Simulation summary

Calculations on a neutral Li interstitial defect in rock salt lead telluride (supercell of 32 atoms, under lead-rich conditions) with DFT-PBEsol yield a defect formation energy of -0.29 eV.

Calculations on the (001) face of copper (Cu) (10.7 Å thick) with MEAM (force field) yield a specific surface energy of 1.37 J/m². In the lab, Cu (Fm-3m) shows a mean surface energy of 1.67 J/m² (solid-vapour, used for boundary data at 1065 C).

Calculations on Au substituting for Ru (site 2 of 6) in Ru2IrCo in P3m1 (5.56% Au) with DFT-PBE yield a density of states within about 0.4 eV of the Fermi energy of 1.076 states/eV per atom, a spin polarization near the Fermi level of -4.33 %, a net magnetic moment of the simulation cell (spin only) of 14.45 μ_B and a largest on-site spin moment of 1.774 μ_B.

Calculations on the (110) surface of γ-CuBr in F-43m (4.0 Å film) with CHGNet 0.3.0 (machine-learned potential) yield a specific surface energy of 0.03 J/m².

With DFT-PBEsol, we obtain for a film, in (110) orientation, of In2Au (about 9 Å thick, with cadmium in place of the outermost gold) a density of states within about 0.2 eV of the Fermi energy of 0.445 states/eV per atom.

Calculations on CoFeP in Pnma with DFT-PBE yield a magnetic moment per atom of 0.66 μB/atom.

Calculations on a neutral Si-on-Ge antisite in wurtzite SiGe in P63mc (36-atom cell, Si-rich) with SevenNet-l3i5 (machine-learned potential) yield a defect formation energy of 0.04 eV.

Calculations on MoWO4 in Cm with PET-OMat-S+D3(BJ) (machine-learned potential) yield an incompressibility of 103 GPa.